Computed values

SrCuO (P4/nmm, tetragonal) / r²SCAN / theoretical band gap Eg 0.00 eV
Mn8Si (Cmcm, orthorhombic) / r²SCAN / maximum on-site magnetic moment 3.63 Bohr magnetons / saturation magnetization 0.31 T / abs(P(EF)) 49 %
Ti2MoMn (Fm-3m, cubic) / r²SCAN / modulus of elasticity in shear 64 GPa / E 166 GPa
MgBeSe2 (P4/nmm) / r²SCAN+rVV10 / magnetic moment per atom 0.00 Bohr magnetons per atom